Simulation summary

When a neutral O interstitial in In4Ga3AlSb8 (space group Cm) (32-atom cell, from the pure elements) is calculated with r²SCAN+rVV10 (remark: doubtful: it includes the strain energy of another functional's geometry), the E_f is -2.42 eV.
When a neutral Sn-on-Zr antisite (14-fold site) in Zr5Al2Sn (space group Fmmm) (32-atom cell, from the pure elements) is calculated with PBEsol, the E_f is 0.02 eV.
When a neutral Ru vacancy in RuFeTe4 (space group P2/m) (24-atom cell, from the pure elements) is calculated with PBEsol (remark: doubtful), the E_f is 1.65 eV.
When a neutral O vacancy (next to 2 Be) in Cs2BeO2 (space group C2/m) (30-atom cell, from the pure elements) is calculated with MACE-MPA-0+D3(BJ) (machine-learned potential), the E_f is 5.64 eV.
We ran HSE06 on a neutral Ga-on-Se antisite (GaSe) in Cr2GaSe4 (space group #227) (28-atom cell, from the pure elements) (remark: doubtful: it includes the strain energy of another functional's geometry) and found that its E_f is 1.93 eV.
We ran PBEsol on the neutral Pt vacancy (VPt) (next to 6 Al and 3 Hf) in HfPtAl (space group #157) (27-atom cell, from the pure elements) and found that its E_f is 3.37 eV.
When the neutral Nb vacancy (VNb) (site 1 of 2) in TaNb2WP4 (space group #25) (32-atom cell, from the pure elements) is calculated with PET-MAD-S 1.6 (machine-learned potential), the E_f is 2.98 eV.
When neutral interstitial H (H_i) in Pt5Al (space group #189) (36-atom cell, Al-rich) is calculated with PBEsol, the E_f is 0.45 eV.